Simulation summary

Q: What does MACE-MPA-0 (machine-learned potential) give for LuVCd (space group Fmm2) (remark: doubtful: it relaxed to a cell whose proportions differ from the given one's by over 8%)?
A: The enthalpy of formation is 0.19 eV atom⁻¹.

Q: What does PBE give for BaPbZr2O6 (space group Pmm2)?
A: The enthalpy of formation is -2.98 eV atom⁻¹.

Task: estimate the PBEsol result for InBGe (space group P6_3/mmc).
Answer: enthalpy of formation 0.42 eV atom⁻¹

Task: estimate the PBE+D3(BJ) result for InAl3N3As (space group P3m1) (remark: doubtful: it includes the strain energy of another functional's geometry).
Answer: enthalpy of formation -0.56 eV atom⁻¹

Task: estimate the MS2 result for Ta3W2C5 (space group C2/m) (remark: doubtful: it includes the strain energy of another functional's geometry).
Answer: enthalpy of formation -0.21 eV atom⁻¹

Q: What does TPSS give for ilmenite-type manganese metastannate (remark: doubtful: it includes the strain energy of another functional's geometry)?
A: The enthalpy of formation is -1.65 eV atom⁻¹.

Q: What does LDA give for Ir2NiCoAl4 (space group Cmmm)?
A: The enthalpy of formation is -0.82 eV atom⁻¹.

Task: estimate the PET-OMat-S (machine-learned potential) result for InB3N4 (space group P-6m2) (remark: doubtful: it includes the strain energy of another functional's geometry).
Answer: enthalpy of formation 0.80 eV atom⁻¹

Task: estimate the PBEsol result for NbW2CN2 (space group P3m1).
Answer: enthalpy of formation -0.59 eV atom⁻¹

Task: estimate the LDA result for LiLaIn6 (space group P4/mmm) (remark: doubtful: it includes the strain energy of another functional's geometry).
Answer: enthalpy of formation -0.34 eV atom⁻¹

Task: estimate the MACE-MPA-0+D3(BJ) (machine-learned potential) result for α-bismuth orthoniobate.
Answer: enthalpy of formation -2.27 eV atom⁻¹

Q: What does PBE give for CaMgO2 (calcium magnesium dioxide) (space group Imma)?
A: The enthalpy of formation is -2.73 eV atom⁻¹.

Q: What does PBE give for Ga3InN4 (space group I4/mmm) (remark: doubtful: it includes the strain energy of another functional's geometry)?
A: The enthalpy of formation is -0.01 eV atom⁻¹.

Task: estimate the TPSS result for WSe3 (space group P6/mmm) (remark: doubtful: it includes the strain energy of another functional's geometry).
Answer: enthalpy of formation 0.20 eV atom⁻¹

Q: What does PBEsol give for TaNb2P3 (space group I4/mmm)?
A: The enthalpy of formation is -0.63 eV atom⁻¹.

Task: estimate the r2SCAN result for Ta2H (tantalum hemihydride) (space group C2/m) (remark: doubtful: it includes the strain energy of another functional's geometry).
Answer: enthalpy of formation -0.11 eV atom⁻¹
In the lab, Ta2H (phase not stated) shows a formation enthalpy of -32.6 kJ/mol (single crystal, 298 K).

Task: estimate the PBE result for Mn3SeO6 (space group R-3).
Answer: enthalpy of formation -1.19 eV atom⁻¹

Q: What does PBE give for ZrSnO4 (space group P2/c)?
A: The enthalpy of formation is -2.50 eV atom⁻¹.

Task: estimate the PET-OMat-S (machine-learned potential) result for ReSnTe4 (space group P3m1) (remark: doubtful: it includes the strain energy of another functional's geometry).
Answer: enthalpy of formation 0.12 eV atom⁻¹

Task: estimate the PBEsol result for Hg2Mg4Se5Te (space group P3m1).
Answer: enthalpy of formation -0.83 eV atom⁻¹

Task: estimate the PBE+U result for EuCoO2 (space group Pbam).
Answer: enthalpy of formation -2.08 eV atom⁻¹

Task: estimate the SevenNet-0 (machine-learned potential) result for K5NBr2 (space group P4/mmm).
Answer: enthalpy of formation -0.69 eV atom⁻¹

Q: What does MACE-MPA-0 (machine-learned potential) give for GeSi7C8 (space group R3m)?
A: The enthalpy of formation is -0.18 eV atom⁻¹.

Task: estimate the PBEsol result for LiPd2Sn (space group Fm-3m).
Answer: enthalpy of formation -0.67 eV atom⁻¹

Task: estimate the LDA result for Co3Fe (space group C2/m) (remark: doubtful: it includes the strain energy of another functional's geometry).
Answer: enthalpy of formation 0.09 eV atom⁻¹

Q: What does r2SCAN+rVV10 give for HfMoN2 (space group P-3m1) (remark: doubtful: it includes the strain energy of another functional's geometry)?
A: The enthalpy of formation is -1.08 eV atom⁻¹.

Task: estimate the PET-OMat-S (machine-learned potential) result for Al3PAs2 (space group Cmc2_1).
Answer: enthalpy of formation -0.53 eV atom⁻¹

Q: What does MACE-MPA-0 (machine-learned potential) give for Cs2HgBiCl6 (space group P4/mmm)?
A: The enthalpy of formation is -1.41 eV atom⁻¹.

Q: What does PBEsol give for In2GaAl3P3As3 (space group Cm)?
A: The enthalpy of formation is -0.36 eV atom⁻¹.

Task: estimate the LDA result for Cu2Ag4GaSi (space group R-3m) (remark: doubtful: it includes the strain energy of another functional's geometry).
Answer: enthalpy of formation 0.13 eV atom⁻¹

Q: What does r2SCAN give for SrCaHf2O6 (space group Imm2) (remark: doubtful)?
A: The enthalpy of formation is -3.73 eV atom⁻¹.

Q: What does MACE-MPA-0 (machine-learned potential) give for zinc-blende magnesium monosulfide?
A: The enthalpy of formation is -1.42 eV atom⁻¹.
Experimentally, MgS (Fm-3m) has a formation enthalpy of -346 kJ/mol, or -1.793 eV/atom (298.15 K).